Q: What does r2SCAN+rVV10 give for aniline adsorbed on β-Si3N4(0001) with 6.0 Si-H/nm² and 6.0 NH/nm² (1.50 nm² cell)?
A: The change in surface dipole moment per simulation cell upon adsorption (positive when its positive end faces outward) is 0.21 e Å, the zero-point energy correction to the adsorption energy is 0.04 eV and the entropy change upon adsorption within the harmonic approximation, T = 250 °C, p = 1 bar is -168 J/(mol K).

Q: What does r2SCAN+rVV10 give for bis(dimethylamino)dimethylsilane adsorbed on clean TiN(100) (1.16 nm² cell)?
A: The change in surface dipole moment per simulation cell upon adsorption (positive when its positive end faces outward) is 0.61 e Å, the ΔΦ_ads is -0.97 eV, the zero-point energy correction to the adsorption energy is 0.09 eV and the entropy change upon adsorption within the harmonic approximation, T = 250 °C, p = 1 bar is -238 J/(mol K).

Task: estimate the r2SCAN+rVV10 result for SiH3Cl adsorbed on Si(100)-p(2×2) (bare surface, buckled dimers) (1.18 nm² cell).
Answer: change in surface dipole moment per simulation cell upon adsorption (positive when its positive end faces outward) 0.34 e Å, zero-point energy correction to the adsorption energy 0.02 eV and entropy change upon adsorption within the harmonic approximation, T = 250 °C, p = 1 bar -135 J/(mol K)

Q: What does r2SCAN+rVV10 give for H2O adsorbed on a full inhibitor layer of hexanethiol (bound by HexSH + OH* → C6H13S* + H2O; 4.2 per nm²) on a-HfO2 with a surface OH coverage of 6.7 per nm² (1.19 nm² cell) (remark: one patch of a glass that a learned potential made)?
A: The change in surface dipole moment per simulation cell upon adsorption (positive when its positive end faces outward) is 0.16 e Å, the zero-point energy correction to the adsorption energy is 0.10 eV and the entropy change upon adsorption within the harmonic approximation, T = 250 °C, p = 1 bar is -144 J/(mol K).

Q: What does r2SCAN+rVV10 give for Mo(CO)6 adsorbed on Cu2O(100) with 5.6 bridging OH per nm² (a model of copper's native oxide) (1.43 nm² cell)?
A: The change in surface dipole moment per simulation cell upon adsorption (positive when its positive end faces outward) is 0.02 e Å, the zero-point energy correction to the adsorption energy is 0.02 eV and the entropy change upon adsorption within the harmonic approximation, T = 250 °C, p = 1 bar is -168 J/(mol K).

Task: estimate the r2SCAN+rVV10 result for MoO2Cl2 adsorbed on bare cubic TaN(100), distorted (1.54 nm² cell) (remark: the ideal slab's distortion is peculiar to this cell).
Answer: change in surface dipole moment per simulation cell upon adsorption (positive when its positive end faces outward) -0.70 e Å, ΔΦ_ads 0.73 eV, zero-point energy correction to the adsorption energy 0.05 eV and entropy change upon adsorption within the harmonic approximation, T = 250 °C, p = 1 bar -222 J/(mol K)

Q: What does r2SCAN+rVV10 give for GaCl3 adsorbed on amorphous SiO2 with 4.1 OH per nm² (1.45 nm² cell) (remark: one patch of a glass that a learned potential made; the slab has a lower form)?
A: The change in surface dipole moment per simulation cell upon adsorption (positive when its positive end faces outward) is -0.56 e Å, the zero-point energy correction to the adsorption energy is 0.02 eV and the entropy change upon adsorption within the harmonic approximation, T = 250 °C, p = 1 bar is -171 J/(mol K).

Q: What does r2SCAN+rVV10 give for RuO4 adsorbed on clean (110) surface of tungsten (1.13 nm² cell) (remark: a lower, reacted state exists)?
A: The change in surface dipole moment per simulation cell upon adsorption (positive when its positive end faces outward) is -0.26 e Å, the ΔΦ_ads is 0.38 eV, the zero-point energy correction to the adsorption energy is 0.01 eV and the entropy change upon adsorption within the harmonic approximation, T = 250 °C, p = 1 bar is -188 J/(mol K).